We ran r²SCAN+rVV10 on Ba-doped polar orthorhombic ZrO₂ (Pca2₁) with Ba on 6.25% of cation sites and charge-compensating vacancies on 3.12% of O sites (epitaxially strained to the (001) plane of the polar phase at 0% biaxial strain, in its own lowest-energy orientation, single Zr₃₀Ba₂O₆₂ SQS) and found that its mean net Bader charge of Ba is 1.54 e, its mean net Bader charge of Zr is 2.68 e and its mean net Bader charge of O is -1.34 e.
We ran r²SCAN+rVV10 on P42/nmc tetragonal Hf₀.₅Zr₀.₅O₂, Ba on 6.25% of cation sites, compensating O vacancies on 3.12% of O sites (epitaxially strained to the (001) plane of the polar phase at 0% biaxial strain, in its own lowest-energy orientation, single Hf₁₅Zr₁₅Ba₂O₆₂ SQS) (remark: the tetragonal cell is distorted, and is tetragonal only on average) and found that its mean net Bader charge of Ba is 1.54 e, its mean net Bader charge of Hf is 2.72 e, its mean net Bader charge of Zr is 2.68 e and its mean net Bader charge of O is -1.36 e.